Calculated properties

HSE06 ΔSCF on r2SCAN geometries gives a Ga-on-As antisite next to C at the As position in cubic gallium arsenide (charge +1, atom: As with 4 Ga at 2.45 to 2.50 Å, 4.2 Å from the defect) (remark: such values missed their lab check; the ground state's spin is unsure; one k-point can split like atoms by about 0.3 eV) a core-level As 3d binding-energy shift (relative to the perfect crystal) of 0.31 eV.